Calculated properties

AlMe2(OiPr) adsorbed on bare Mo(110), intact molecule, surface coverage 0.89 nm^-2; rev-vdW-DF2 (remark: at best metastable, as a reacted form is lower in r2SCAN+rVV10); closest bonding distance of adsorbate Al to surface Mo: 2.67 Å